First-principles data

r2SCAN with HSE06 band edges gives F on the Se site in CdCu2S2Se2Sn (Fmm2, no. 42) (at the chemical potential limit most favorable to the defect) (remark: further charges may be stable) a formation energy with Fermi level in mid gap of 0.99 eV.
DD-RSH-CAM gives an Al-on-Te antisite defect in AlAuTe2 (P42/m, no. 84) (remark: further charges may be stable; From another starting structure this defect rearranged the whole cell, so a lower form exists, its energies are upper limits, and its levels may be wrong) a transition level above valence band (+3/+1) of 0.29 eV, a transition level below conduction band (+3/+1) of 2.51 eV, a transition level above valence band (+1/-1) of 1.41 eV, a transition level below conduction band (+1/-1) of 1.40 eV, a transition level above valence band (-1/-3) of 2.61 eV and a transition level below conduction band (-1/-3) of 0.20 eV.